We ran DFT-PBEsol on GaAlN2 (space group R3m) (+0.8% biaxial strain in the (0001) plane) and found that its hole mass (harmonic mean over directions) is 0.480 m_e, its shear modulus (Hill average) is 110.7 GPa, its Young's modulus (Hill average) is 276.9 GPa, its elastic constant C11 is 366.4 GPa and its elastic constant C12 is 108.1 GPa.

We ran DFT-PBEsol on Ruddlesden-Popper Ba2SnO4 (space group I4/mmm) (at 1.5 GPa) and found that its hole mass (harmonic mean over directions) is 1.620 m_e.

We ran DFT-PBE on cubic boron arsenide ((001) plane strained biaxially by -3%) and found that its hole mass (harmonic mean over directions) is 0.226 m_e, its energy relative to the unstrained cell is 26.16 meV/atom and its mean in-plane stress, positive in tension is -10.16 GPa.

We ran vdW-DF-cx on calcite lutetium borate and found that its hole mass (harmonic mean over directions) is 1.248 m_e.

When Rb2SiF6 (rubidium hexafluorosilicate) (space group Fm-3m, #225) is calculated with DFT-PBEsol (remark: doubtful), the hole mass (harmonic mean over directions) is 8.374 m_e.

We ran DFT (LDA) on hexagonal Li3P (space group P63/mmc) (-1% biaxial strain in the (11-20) plane) and found that its hole mass (harmonic mean over directions) is 0.639 m_e.

We ran DFT-PBEsol on BGa3P4 (space group P-43m, #215) and found that its hole mass (harmonic mean over directions) is 0.327 m_e, its shear modulus (Hill average) is 64.73 GPa, its Young's modulus (Hill average) is 159.6 GPa, its highest zone-centre vibration of the computed cell is 588.4 cm⁻¹, its energy of mixing from BP and GaP in the F-43m structure is 131.6 meV/atom and its Poisson's ratio (Hill average) is 0.233.

We ran DFT-PBEsol on zincite (zinc oxide) and found that its hole mass (harmonic mean over directions) is 0.409 m_e, its shear modulus (Hill average) is 39.45 GPa, its Young's modulus (Hill average) is 108.6 GPa, its elastic constant C11 is 203.2 GPa and its elastic constant C12 is 126.8 GPa. As measured, ZnO (P63mc) has a hole mass of 0.59 m_e (wurtzite, single value), a shear modulus of 47 GPa, a Young's modulus of 123 GPa (298 K, isotropic average from single-crystal elastic constants), a C11 of 209 GPa (zincite, single crystal, 298 K) and a C12 of 117.7 GPa (hexagonal).

When hafnon (hafnium silicate) is calculated with DFT-PBE, the hole mass (harmonic mean over directions) is 2.426 m_e.

When CaMg2As2 (space group P-3m1) (on the lattice of CaMg2Sb2) is calculated with PBEsol+D3(BJ), the hole mass (harmonic mean over directions) is 0.194 m_e.

When Cu2LaO4Y (space group P2/m, #10) is calculated with PBEsol+U (remark: doubtful), the hole mass (harmonic mean over directions) is 1.266 m_e.

We ran DFT-PBE on InN2Sc (space group R-3m, #166) (sheared by +3.6% between the [0001] and [1-100] axes) (remark: doubtful) and found that its hole mass (harmonic mean over directions) is 0.416 m_e.

When AlInSb2 (space group P-4m2, #115) is calculated with DFT-PBEsol, the hole mass (harmonic mean over directions) is 0.079 m_e, the shear modulus (Hill average) is 24.64 GPa, the Young's modulus (Hill average) is 63.20 GPa, the highest zone-centre vibration of the computed cell is 308.5 cm⁻¹, the energy of mixing from AlSb and InSb in the F-43m structure is 7.219 meV/atom and the Poisson's ratio (Hill average) is 0.283.

We ran TASK on monoclinic zirconia (space group P2_1/c, #14) (P = 12 GPa) (remark: doubtful) and found that its hole mass (harmonic mean over directions) is 1.496 m_e.

When zinc-blende boron phosphide is calculated with GFN1-xTB (tight binding), the hole mass (harmonic mean over directions) is 0.238 m_e.

When C2GeSi (space group P-6m2, #187) (-1% strain applied along the [1-100] axis) is calculated with DFT (LDA) (remark: doubtful), the hole mass (harmonic mean over directions) is 0.480 m_e.

When AlGaSb2 (space group P-4m2, #115) ((001) plane strained biaxially by -1.2%) is calculated with DFT (LDA), the hole mass (harmonic mean over directions) is 0.073 m_e.

When C2SiZr (space group P3m1, #156) is calculated with DFT (LDA) (remark: doubtful), the hole mass (harmonic mean over directions) is 0.371 m_e.

When CsAu (cesium auride) (space group Pm-3m, #221) (biaxially strained by +2.4% in the (110) plane, cell otherwise fixed) is calculated with DFT-PBEsol, the hole mass (harmonic mean over directions) is 0.161 m_e, the energy relative to the unstrained cell is 3.864 meV/atom and the mean in-plane stress, positive in tension is 0.699 GPa.

We ran PW91 on MgO2Zn (space group P-4m2, #115) ((100) plane strained biaxially by -0.8%) and found that its hole mass (harmonic mean over directions) is 0.800 m_e, its energy relative to the unstrained cell is 1.060 meV/atom and its mean in-plane stress, positive in tension is -1.760 GPa.

We ran DFT-PBEsol on AlInP2 (space group P3m1, #156) and found that its hole mass (harmonic mean over directions) is 0.296 m_e.

We ran DFT-PBEsol on half-Heusler CoSnV (remark: doubtful) and found that its hole mass (harmonic mean over directions) is 1.532 m_e.

When antifluorite potassium telluride ((001) plane strained biaxially by +2%) is calculated with PBE+D3 (remark: doubtful), the hole mass (harmonic mean over directions) is 2.404 m_e.

When wurtzite CuI (space group P63mc) is calculated with DFT-PBE, the hole mass (harmonic mean over directions) is 0.502 m_e. In experiments on CuI (F-43m), the hole mass is 1.4 m_e (from emission band temperature shift, exciton-electron collision emission).

When rock-salt BaTe (space group Fm-3m) (-1% biaxial strain in the (001) plane) is calculated with revPBE, the hole mass (harmonic mean over directions) is 0.283 m_e.

When Al2AsGaP2 (space group P3m1, #156) ((0001) plane strained biaxially by +3%) is calculated with PBEsol+D3(BJ), the hole mass (harmonic mean over directions) is 0.255 m_e, the energy relative to the unstrained cell is 20.52 meV/atom and the mean in-plane stress, positive in tension is 5.056 GPa.

When C2SiTi (space group P3m1, #156) (+2% strain applied along the [0001] axis) is calculated with DFT (LDA), the hole mass (harmonic mean over directions) is 0.319 m_e, the energy relative to the unstrained cell is 1.482 meV/atom and the uniaxial stress, positive in tension is 2.330 GPa.

We ran GFN1-xTB (tight binding) on zinc-blende silicon carbide (uniaxial ε_[110] = +2%, ε_⊥ = 0) and found that its hole mass (harmonic mean over directions) is 0.729 m_e, its energy relative to the unstrained cell is 5.641 meV/atom and its uniaxial stress, positive in tension is 7.901 GPa. Experimentally, unstrained SiC (3C, F-43m) has a hole mass of 0.45 m_e.

We ran DFT-PBE on AlYO3 (space group P3m1) and found that its hole mass (harmonic mean over directions) is 1.388 m_e.

When antifluorite lithium sulfide (biaxially strained by +2.4% in the (111) plane, cell otherwise fixed) is calculated with GLLB-SC, the hole mass (harmonic mean over directions) is 0.866 m_e.

When MgSe (space group Cmc21) is calculated with vdW-DF-C09, the hole mass (harmonic mean over directions) is 0.514 m_e.

When AlGaO3 (space group R3m, #160) (biaxially strained by +1% in the (0001) plane, cell otherwise fixed) is calculated with PBE+D3(BJ) (remark: doubtful), the hole mass (harmonic mean over directions) is 1.178 m_e.